We ran r2SCAN+D3(BJ) on monoclinic bismuth diselenide (C2/m, #12) (under biaxial strain of +0.75% in the (001) plane) and found that its longest distance from Se to its first shell of neighbours is 2.965 Å and its strain normal to the (001) plane is -0.564 %. We ran r2SCAN on Al2Se3 (Pna21) (-1.6% uniaxial strain along [100]) and found that its longest distance from Se to its first shell of neighbours is 3.182 Å and its mean transverse strain is 0.248 %. We ran r2SCAN+rVV10 on monoclinic GaSbSe (Cm, #8) (under an applied pressure of 1 GPa) and found that its longest distance from Se to its first shell of neighbours is 2.478 Å and its change in volume is -3.719 %. When triclinic Cs2SnPbSe6 (P1, #1) (under biaxial strain of -1% in the (001) plane) is calculated with r2SCAN, the longest distance from Se to its first shell of neighbours is 2.811 Å. When orthorhombic CaGa2Se2Te2 (Cccm, #66) (under biaxial strain of +1.2% in the (001) plane) is calculated with HSE06, the longest distance from Se to its first shell of neighbours is 2.456 Å and the strain normal to the (001) plane is -0.646 %. When triclinic TeSe (P1, #1) (uniaxial strain ε = -0.5% along [100]) is calculated with HSE06+D3, the longest distance from Se to its first shell of neighbours is 2.591 Å.